{"compound": "Zn4AgRh2Ru", "space_group": "I4/mmm", "method": "r2SCAN meta-GGA", "magnetic moment [μB/atom]": 0.0}
{"compound": "LaMnCo4", "space_group": "Cmmm", "method": "DFT (PBE)", "magnetic moment [μB/atom]": 1.5}